Calculations on tetragonal Ag15 Nb2 S20 V3 (P-42m) with r2SCAN+rVV10 yield a mean Bader charge (Ag) of 0.42 e, a mean Bader charge (Nb) of 1.80 e, a mean Bader charge (V) of 1.55 e and a mean Bader charge (S) of -0.73 e.

Calculations on rhombohedral Au1 P1 Sn2 (R-3m) with r2SCAN meta-GGA yield a unscreened plasma energy of free electrons of 7.30 eV, a least unscreened plasma energy over polarisations of 7.23 eV, a lowest plasmon of 15.63 eV, a plasmonic quality −ε1/ε2 at 633 nm of 0.79, a sunlight absorbed by an opaque piece of 23 % and a daylight through a 10 nm film of 15 %.

With r2SCAN meta-GGA, we obtain for tetragonal Co4 Ge3 P1 Y2 (P4mm) an electrons per atom (filled shells, Ge 4p) of 3.0, a band centre from the Fermi level (filled shells, Ge 4p) of -3.76 eV, an electrons per atom (filled shells, P 3p) of 3.7 and a band centre from the Fermi level (filled shells, P 3p) of -4.92 eV.

Calculations on CaPd4As2 (Cmmm) with r2SCAN meta-GGA yield a width of hyperbolic range of 0.00 eV and a mean interband ε2 from 800 to 2500 nm of 35.

With r2SCAN meta-GGA, we obtain for ErAl (Pbcm) a bulk modulus of 71 GPa.

With HSE06 hybrid DFT, we obtain for Cs2MnBr2Cl4 (I4/mmm) a calculated band gap of 1.7 eV.

With r2SCAN meta-GGA, we obtain for rhombohedral Ga1 Nb3 O24 P6 (R3) a formation energy of -2.6 eV per atom.

Calculations on tetragonal Ca1 Co4 Sn6 (I-42m) with r2SCAN meta-GGA yield a field gradient Vzz (Ca) of 3.02 ×10²¹ V/m², a field gradient's asymmetry (Ca) of 0.00, a quadrupole coupling size (Ca) of 2.98 MHz, a highest NQR line (Ca) of 0.639 MHz, a field gradient Vzz (Co) of -3.03 ×10²¹ V/m² and a field gradient's asymmetry (Co) of 0.27.

With r2SCAN meta-GGA, we obtain for Ca2MgPt2Ge3 (Cm) a states at Fermi level with spin-orbit coupling of 0.34 per eV per atom.

Calculations on tetragonal Mg1 Sc5 Zr4 (P4/mmm) with r2SCAN meta-GGA yield a mean Bader basin volume (Sc) of 15.6 Å³, a mean Bader basin volume (Mg) of 26.8 Å³ and a mean Bader basin volume (Zr) of 33.3 Å³.

Calculations on tetragonal Cu3 Hf8 Rh1 (P4/mmm) with r2SCAN meta-GGA yield a mean interband ε2 from 800 to 2500 nm of 39.

With r2SCAN meta-GGA, we obtain for monoclinic C1 Cr2 Si2 Zr2 (C2/m) a calculated band gap of 0.0 eV.